First-principles data

GaP (space group F-43m) doped with C to 1.5×10²¹ cm⁻³ (6.25% substitution of Ga), periodic dopants in charge state q = 0, undoped lattice parameters from r2SCAN, w/o SOC by HSE06 on r2SCAN geometries (remark: not checked against measurements) => calculated minority-spin in-gap impurity band centroid above the valence band edge 1.98 eV, calculated lower edge of the spin-down (minority) in-gap impurity band relative to E_V 1.40 eV, calculated height of the minority-spin in-gap dopant band top above the VB edge 2.13 eV, occupancy of the minority-spin in-gap impurity band 25 %, C-projected weight of the in-gap impurity band (minority spin) 16 %, contribution from the neighbours of C to the impurity band in the band gap (minority spin) 29 %
clean Mo(110), band of the Mo-C stretch of CH bonded to two C and Mo (mixed with the symmetric Mo-C stretch of CH bonded to two C and two Mo; one mode per cell) at the reacting site after the step C5H5* → C5H4* + H* (earlier: Cp is adsorbed alone), 1.1 nm² supercell by PBEsol (remark: such values missed their lab check in r2SCAN+rVV10; the product may have lower forms) => band position (harmonic approximation) 357 cm^-1
gaseous MgC11H21NO3 in the saturated vapor over solid Mg2(dmamp)2(acac)2, P-1 molecular crystal with 1 formula unit in the primitive unit cell by r2SCAN+rVV10//rev-vdW-DF2 (remark: the same calculation in rev-vdW-DF2 missed its lab check on differences between like compounds; melting and decomposition are ignored) => molar fraction at a saturation vapour pressure of 1 Torr 1.1e-07
bare β-Ga2O3 (010) surface, Cl atom (in Cl2HSi; bonded to Si, and to Ga of the surface) of reacted SiHCl3 (split into Cl2HSi (on Ga and O) and Cl (on Ga)), surface coverage 0.73 nm⁻² by PBEsol ΔSCF on r2SCAN+rVV10 geometries (remark: its lab check passed, but had no case like this; the surface is metastable, as it has a lower form; other products may be lower) => Cl 2p3/2 binding energy (referenced to the vacuum level of the adsorbate-free surface, calibrated to one measured line) 206.54 eV
amorphous In-Ga-Zn oxide (In:Ga:Zn = 2:3:1), O atom (bonded to 1 In, 1 Ga and 2 Zn at 1.97 to 2.28 Å), defect-free, quenched sample 6 by r2SCAN (remark: such values missed their lab check; a learned potential made the glass) => ¹⁷O C_Q -2.93 MHz, asymmetry parameter of the nuclear quadrupole interaction 0.72
non-crystalline SiO2 carrying 4.1 OH per nm² of surface, C atom (in a molecule with no bond to the surface; bonded to 3 H and C; one of 6 alike) of intact adsorbed SiH2(NHtBu)2, surface coverage 0.69 nm⁻² by r2SCAN ΔSCF on r2SCAN+rVV10 geometries (remark: not checked against measurements; one small patch, and a learned potential made the glass; the surface is metastable, as it has a lower form) => core-level C 1s binding-energy shift (relative to C bonded to 3 H and C in gaseous SiH2(NHtBu)2) -0.28 eV, initial-state part of the C 1s shift (relative to C bonded to 3 H and C in gaseous SiH2(NHtBu)2) 0.29 eV
non-crystalline Ga-Zn oxide of metal composition Ga:Zn = 1:1, Zn atom (bonded to 4 O; 3.33 Å from the defect) at an O vacancy (charge +2; the missing O was bonded to 1 Ga and 2 Zn; nearest metals Zn at 1.9 Å, Ga at 2.4 Å, Zn at 2.4 Å, Ga at 2.7 Å and Zn at 2.8 Å) by HSE06 on r2SCAN geometries (remark: such values missed their lab check; a learned potential made the glass) => zinc-67 quadrupolar coupling C_Q 17.9 MHz
AlF adlayer on the Al-terminated Ni2Al3(10-11) surface, 1.21 nm² surface supercell by rev-vdW-DF2 => work function at an adsorbate density of 11.6 nm⁻² 4.53 eV, work function at an adsorbate density of 12.4 nm⁻² 4.67 eV
ZnO in P63mc, Cd on Zn's site at the threading screw (c-type) dislocation, Burgers vector [0001], line along [0001], lowest core structure found, one defect per 10.4 Å of line by HSE06 on r2SCAN geometries (remark: not checked against measurements) => equilibrium charge state q at the dislocation core for E_F = E_VBM + E_g/2 0.00 e, equilibrium charge state q in the bulk for E_F = E_VBM + E_g/2 0.00 e, (+2/0) transition level above the bulk valence band maximum for the defect at the dislocation core 0.47 eV
cubic VC in Fm-3m, boron trapped by the carbon vacancy, B in 6-fold V coordination by RPBE on rescaled r2SCAN geometries (remark: not checked against measurements; run without spin, though r2SCAN would give the crystal moments) => interstitial B–vacancy binding energy without zero-point correction (positive = attractive) 0.66 eV, E_b(B–vacancy) for interstitial B (positive = bound, incl. r²SCAN ZPE) 0.66 eV
interstitial H in amorphous In-Ga-Zn-O with an In:Ga:Zn atomic ratio of 3:1:2, 168-atom supercell, sample 5 by r2SCAN + transition-state theory (remark: a learned potential made the glass; not checked against measurements) => proton/deuteron diffusivity ratio (100 °C) 2.8, proton/deuteron diffusivity ratio (200 °C) 2.0
Cl substituting for Ir at the coincidence interface of IrAl(110) with Ta-terminated WC-type TaN(0001), A = 1.14 nm² per solute, coincidence lattice of 9:16 surface meshes, azimuthal rotation 5.9°, TaN strained by -0.4% and -4.2% by PBEsol (remark: not checked against measurements; an idealized interface, with no sites tried inside the TaN) => minimum segregation energy over all sites, relative to a substitutional site in bulk IrAl (negative if bound) -1.60 eV
tetragonal Mo2N in I41/amd, freestanding 1.19 nm thick membrane with (001) surface orientation, made, 18-atomic-layer film, 300 K, current along whichever in-plane ⟨100⟩ axis conducts more by r2SCAN (remark: not checked against measurements) => ballistic conductance per unit width 9.89 G₀/nm, specific ballistic conductance G_b/A 0.644 ×10¹⁵ S/m², ballistic G/A as a fraction of the bulk value 0.699, conductivity normalised by its bulk value at the same constant τ 0.752
Si3N4/Si(001), interstitial H (charge +1; 0.4 Å into the Si from the interface; nearest its centre are H at 0.0 Å, N at 1.0 Å and Si at 2.3 Å) in a stack by PBEsol on HSE06 geometries (remark: atoms' shifts narrowly missed their lab check; one small model of the interface) => defect-induced initial-state Si 2p CLS of a single atom at 3.5 Å from the centre of the defect 0.32 eV
2H-MoS2 in P63/mmc, Cl on S's site next to O on S's site, 2H polytype, at the measured lattice, charge +1, C3v symmetry, local vibrational mode: the highest of 3 by HSE06 => harmonic wavenumber ν̃ 542 cm^-1
TS for the homogeneous vapor-phase exchange of ligands that converts WOF4 and In(CH3)3 into WO(CH3)F3 and In(CH3)2F, reaction step 1 of 2 on the singlet potential energy surface by ωB97X-D3(BJ) => W–F distance (bond broken in the reaction) 1.95 Å, bond order (Mayer) of the W–F bond broken on going from reactants to products 0.70, In–C distance (bond broken in the reaction) 2.28 Å, bond order (Mayer) of the In–C bond broken on going from reactants to products 0.65, r_W–C (bond formed during the reaction) 2.58 Å, Mayer bond order (MBO) of the W–C bond created during the reaction 0.40
wurtzite GaN in P63mc, substitutional Pt on the Ga site (PtGa), charge -1, spin 1, about C3v symmetry, nucleus: N with 3 Ga at 1.90 Å and 1 Pt at 2.09 Å, 2.09 Å from the atom with the most spin by HSE06 => a_iso(¹⁴N) -0.28 MHz, dipolar hyperfine coupling T of ¹⁴N (A∥ = A_iso + 2T) -1.66 MHz, e²Qq/h (¹⁴N) -0.48 MHz, nuclear quadrupole coupling asymmetry η 0.00, ∫(ρ↑ − ρ↓) dV over the atom's Voronoi cell 0.073 electrons, p contribution to the site's PAW-sphere spin magnetisation 0.031 electrons
unsupported 6-cation-layer Hf0.5Zr0.5O2 (-111) slab cleaved from the monoclinic P21/c phase, Hf and Zr in alternate planes, with 2 H2O taken up on each face, doped with 2 Gd for Hf and 1 O vacancy per 44 Å² cell, dopants in the second cation layer at the face with the higher vacuum level before doping by r2SCAN+rVV10 (remark: not checked against measurements; sensitive to the arrangement of H; the k-mesh can miss a band edge; 4f levels left out) => ionisation potential at the surface with the higher vacuum level before doping 6.15 eV, I_P at the lower-vacuum-level face (pre-doping) 6.54 eV, χ at the face whose vacuum level was higher before doping 1.81 eV, electron affinity at the face with the lower vacuum level before doping 2.20 eV, calculated E_gap (counting any surface states) 4.34 eV
non-crystalline In-Ga oxide of metal composition In:Ga = 1:1, In atom (bonded to 6 O; 3.93 Å from the defect) at an O vacancy (charge +2; the missing O was bonded to 3 In and 1 Ga; nearest metals In at 2.4 Å, In at 2.5 Å, Ga at 2.7 Å, In at 2.7 Å and Ga at 3.2 Å) by r2SCAN (remark: not checked against measurements; a learned potential made the glass; the structure isn't a minimum in HSE06; without the cell's charged background, about 0.2 eV higher per unit of positive charge; with the core hole its sign may differ) => In 1s binding energy shift in the initial-state approximation, relative to the In mean in the pristine film 0.31 eV, defect-induced initial-state shift in the In 1s binding energy of the same atom 0.08 eV
non-crystalline Ga-Zn oxide of metal composition Ga:Zn = 5:1, Ga atom (bonded to 5 O; 3.31 Å from the defect) at an O vacancy holding one H (charge +1; as H on metal; the missing O was bonded to 3 Ga; nearest metals Ga at 1.7 Å, Ga at 2.3 Å, Ga at 2.5 Å, Ga at 2.9 Å and Ga at 3.3 Å) by r2SCAN (remark: not checked against measurements; a learned potential made the glass; without the cell's charged background, about 0.2 eV higher per unit of positive charge; with the core hole its sign may differ) => Ga 1s binding energy shift in the initial-state approximation, relative to the Ga mean in the pristine film 0.21 eV, defect-induced initial-state shift in the Ga 1s binding energy of the same atom 0.12 eV
non-crystalline In-Ga oxide of metal composition In:Ga = 1:2, Ga atom (bonded to 5 O; 3.50 Å from the defect) at an O vacancy (charge +2; the missing O was bonded to 3 Ga; nearest metals Ga at 1.9 Å, Ga at 2.2 Å, Ga at 2.6 Å, In at 2.8 Å and Ga at 3.1 Å) by r2SCAN (remark: such values missed their lab check; a learned potential made the glass; includes a lasting rearrangement of the glass) => quadrupole interaction constant C_Q of the ⁷¹Ga nucleus 16.5 MHz, asymmetry parameter of the nuclear quadrupole interaction 0.58
free-standing (100) slab of polar orthorhombic (Pca21) HfO2 with 6 cation layers, c as the polar axis, adsorbate-free 1×2 supercell of area 51 Å² containing 1 Be_Hf and 1 V_O, dopants in the first cation layer from the surface by LDA on r2SCAN+rVV10 geometries (remark: the same calculation in r2SCAN+rVV10 missed its lab check; the doped film is only metastable; the doped film is only metastable with the dopants in the middle; includes a rearrangement of a face with the dopants in the middle) => E(Be at site) − E(Be at mid-film), negative if favorable -1.897 eV per Be
Mn_Ti at the (101) twin boundary in C54 TiSi2, solute coverage of one atom per 0.80 nm², a < b < c setting by r2SCAN (remark: not checked against measurements; the host has moments that may be an artifact) => change in Griffith work of interfacial separation per solute atom (Rice-Wang, negative if embrittling), solute at the energetically preferred site on either fracture surface -0.80 eV, change in work of separation per area, solute in the most favourable surface site on either side of the fracture -0.16 J m⁻², E(solute at its most stable site on either fracture surface) − E(solute substituted in bulk TiSi2) -0.87 eV
interstitial H near the interface of amorphous La2O3 on amorphous HfO2, 6.3 Å into the amorphous La2O3 from interface 2, bonded to 1 O at charge +1, bonded to 4 La at charge -1 by r2SCAN (remark: one site in one model; shallow levels aren't counted; its depth differs with its charge) => stable charge state at the VBM of amorphous La2O3 1 e, equilibrium defect charge in the n-type limit, E_F = E_C of amorphous La2O3 -1 e
V_O in a-In-Sn-Zn-O (In:Sn:Zn = 4:1:1), n = 21 electron-trap sites, E_F = E_CBM by HSE06 (remark: a learned potential made the glass; not checked against measurements) => percentage of sites with q = +2 as the lowest-energy charge state 100 %
cubic MgO in Fm-3m, substitutional Ag on the Mg site (AgMg), charge 0, spin 1/2, about D4h symmetry, nucleus: O with 5 Mg at 2.09 to 2.13 Å and 1 Ag at 2.14 Å, 2.14 Å from the atom with the most spin, mean of 2 alike by HSE06 => smallest-magnitude principal value of the ¹⁷O hyperfine tensor -28.9 MHz, ¹⁷O A-tensor eigenvalue of intermediate magnitude -28.9 MHz, largest-magnitude principal value of the ¹⁷O hyperfine tensor -108 MHz, core-polarization contribution to the ¹⁷O isotropic hyperfine coupling constant 21.6 MHz
P-doped ZnSe (F-43m, 6.9×10²⁰ cm⁻³, 3.12% of Se sites substituted), periodic dopants in charge state q = 0, undoped lattice parameters from r2SCAN, w/o SOC by LAK on r2SCAN geometries (remark: the same calculation in HSE06 missed its lab check) => calculated doping-induced band gap change between the host-like band edges -0.053 eV
pristine Cu2O(111), C atom (in C8H21N2Si; bonded to N and 3 C; one of 2 alike) of reacted SiH2(NHtBu)2 (split into C8H21N2Si (on Cu and O) and OH (with O from the slab, with no bond to the surface)), surface coverage 0.81 nm⁻² by r2SCAN ΔSCF on r2SCAN+rVV10 geometries (remark: its lab check passed, but had no case like this; another termination may be more stable; the surface is metastable, as it has a lower form; includes a rearrangement of the slab; other products may be lower) => C 1s binding energy (referenced to the vacuum level of the adsorbate-free surface, calibrated to one measured line) 291.60 eV
near-interfacial V_O defect with one S atom added, a-SiO2 on a-InGaZnO4, within non-crystalline InGaZnO4, 0.8 Å from interface no. 1 by HISS (remark: one site in one model; a metastable level in HSE06; includes a wider rearrangement of the stack; the same calculation in HSE06 missed its lab check) => defect level (+3/+2) above E_V of a-InGaZnO4 2.09 eV
the aqueous cleavage of the Si-O bond of SiF3-OSiH3 (a cluster model of SiO2) by acid hydrolysis with H3O⁺, 4 further explicit waters, etchant at 1 mol/L, associative path by r2SCAN-D4/SMD//B3LYP-D4 (remark: this method missed its lab check; probably too high, as the hydronium must stay beside the bond) => relative free energy of the product complex (PC) at 25 °C, with the sum of the isolated reactants set to zero 38.5 kJ mol⁻¹
clean Rh(111), band of the bend of CH bonded to two C and Rh (mixed with the bend of CH bonded to two C and Ru; the 6th highest in wavenumber of 6 such; 4 modes per cell) at the reacting site after the step RuCp2 → Ru(C5H5)* + C5H5*, 1.0 nm² supercell by PBEsol (remark: such values missed their lab check in r2SCAN+rVV10; the product may have lower forms) => intensity-weighted band center in the harmonic approximation 761 cm^-1
non-crystalline In-Ga oxide of metal composition In:Ga = 2:1, O atom (bonded to 2 In and 2 Ga; 3.41 Å from the defect) at an O vacancy holding one H (charge +1; as H on metal; the missing O was bonded to 2 In and 2 Ga; nearest metals In at 1.9 Å, Ga at 2.0 Å, In at 2.1 Å, Ga at 2.9 Å and Ga at 3.6 Å) by r2SCAN (remark: such values missed their lab check; a learned potential made the glass; includes a lasting rearrangement of the glass) => ¹⁷O C_Q -3.11 MHz, asymmetry parameter of the nuclear quadrupole interaction 0.45